Calculated properties

formula  method  remark  standard deviation over sites beside voids of the energy as two hydroxyls minus that as the intact molecule [eV]
one added water molecule (whole or as two hydroxyls) in amorphous In-Ga-Zn oxide (In:Ga:Zn = 1:1:4)  HSE06  a learned potential made the glass; not checked against measurements, and a related check on crystals missed  0.40